Simulation summary

1. 2H-aluminium nitride, aluminum-site tantalum, charge +1, spin 1/2, about Cs symmetry, nucleus: N with 3 Al at 1.89 to 1.90 Å and 1 Ta at 2.03 Å, 2.03 Å from the atom with the most spin: HSE nitrogen-14 hyperfine interaction tensor eigenvalue closest to zero 4.06 MHz, intermediate-magnitude principal value of the ¹⁴N hyperfine tensor -4.07 MHz, principal ¹⁴N hyperfine coupling constant of largest magnitude -4.28 MHz, core-polarization contribution to the ¹⁴N isotropic hyperfine coupling constant -1.47 MHz
2. Si2N2O in Cmc21, Al on Si's site next to B on Si's site, charge -1, spin 1/2, about C1 symmetry, nucleus: N with 1 B at 1.62 Å, 1 Si at 1.77 Å and 1 Al at 1.90 Å, with the most spin: HSE nitrogen-14 hyperfine interaction tensor eigenvalue closest to zero -10.8 MHz, intermediate-magnitude principal value of the ¹⁴N hyperfine tensor -11.0 MHz, principal ¹⁴N hyperfine coupling constant of largest magnitude 107 MHz, core-polarization contribution to the ¹⁴N isotropic hyperfine coupling constant -38.8 MHz
3. zinc-blende gallium(III) arsenide in F-43m, nitrogen-gallium pair (N_As–Ga_As), charge 0, spin 1, about Cs symmetry, nucleus: N with 4 Ga at 2.04 to 2.06 Å, part of the defect, 3.96 Å from the atom with the most spin: HSE (remark: the ground state is unsure) nitrogen-14 hyperfine interaction tensor eigenvalue closest to zero -0.61 MHz, intermediate-magnitude principal value of the ¹⁴N hyperfine tensor -0.79 MHz, principal ¹⁴N hyperfine coupling constant of largest magnitude -1.03 MHz, core-polarization contribution to the ¹⁴N isotropic hyperfine coupling constant 0.06 MHz
4. zircon-type ZrSiO4, phosphorus-nitrogen pair (P_Si–N_O), charge -1, spin 1/2, about C1 symmetry, nucleus: N with 1 P at 1.56 Å and 2 Zr at 2.11 to 2.21 Å, part of the defect, 4.37 Å from the atom with the most spin: HSE (remark: this charge is never the stable one) nitrogen-14 hyperfine interaction tensor eigenvalue closest to zero 0.49 MHz, intermediate-magnitude principal value of the ¹⁴N hyperfine tensor 0.53 MHz, principal ¹⁴N hyperfine coupling constant of largest magnitude 0.73 MHz, core-polarization contribution to the ¹⁴N isotropic hyperfine coupling constant 0.02 MHz
5. h-boron nitride, vacancy-boron pair (V_N–B_N), at the measured lattice, charge 0, spin 1/2, about Cs symmetry, nucleus: N with 3 B at 1.39 to 1.44 Å, 2.51 Å from the atom with the most spin: HSE nitrogen-14 hyperfine interaction tensor eigenvalue closest to zero -1.11 MHz, intermediate-magnitude principal value of the ¹⁴N hyperfine tensor -1.51 MHz, principal ¹⁴N hyperfine coupling constant of largest magnitude 4.90 MHz, core-polarization contribution to the ¹⁴N isotropic hyperfine coupling constant -2.06 MHz
6. wurtzite gallium(III) nitride, gallium-site iridium, charge 0, spin 1, about Cs symmetry, nucleus: N with 3 Ga at 1.92 to 1.93 Å and 1 Ir at 2.13 Å, 2.13 Å from the atom with the most spin: HSE nitrogen-14 hyperfine interaction tensor eigenvalue closest to zero 12.2 MHz, intermediate-magnitude principal value of the ¹⁴N hyperfine tensor 15.2 MHz, principal ¹⁴N hyperfine coupling constant of largest magnitude 23.6 MHz, core-polarization contribution to the ¹⁴N isotropic hyperfine coupling constant -4.37 MHz
7. β-trisilicon tetranitride, silicon-site silver, charge -2, spin 1/2, about Cs symmetry, nucleus: N with 3 Si at 1.72 to 1.75 Å, 4.58 Å from the atom with the most spin: HSE nitrogen-14 hyperfine interaction tensor eigenvalue closest to zero 4.10 MHz, intermediate-magnitude principal value of the ¹⁴N hyperfine tensor 4.19 MHz, principal ¹⁴N hyperfine coupling constant of largest magnitude 8.90 MHz, core-polarization contribution to the ¹⁴N isotropic hyperfine coupling constant -1.43 MHz
8. α-aluminium oxide, nitrogen-hafnium pair (N_O–Hf_Al), charge +1, spin 1/2, about C1 symmetry, nucleus: N with 3 Al at 1.91 to 2.06 Å and 1 Hf at 2.16 Å, part of the defect and with the most spin: HSE nitrogen-14 hyperfine interaction tensor eigenvalue closest to zero -15.5 MHz, intermediate-magnitude principal value of the ¹⁴N hyperfine tensor -15.8 MHz, principal ¹⁴N hyperfine coupling constant of largest magnitude 97.8 MHz, core-polarization contribution to the ¹⁴N isotropic hyperfine coupling constant -37.3 MHz